Calculated properties

SnSc15Ge32 (space group Cm, #8); r²SCAN; bulk modulus: 80 GPa
Ga2Nb4C (space group Fd-3m, #227); r²SCAN; bulk modulus: 205 GPa
RhNiAs (space group P4/nmm, #129); r²SCAN; bulk modulus: 208 GPa
cubic perovskite cesium calcium bromide; r2SCAN+rVV10; bulk modulus: 24 GPa
MnCeK2O4 (space group P2/m, #10); r2SCAN+U; bulk modulus: 84 GPa
Sn2AgAs3 (space group Cc, #9); r²SCAN; bulk modulus: 56 GPa
InAgSiSe4 (space group I-4, #82); r2SCAN+rVV10; bulk modulus: 38 GPa
Pa2Pb2O7 (space group Cc, #9); r²SCAN; bulk modulus: 74 GPa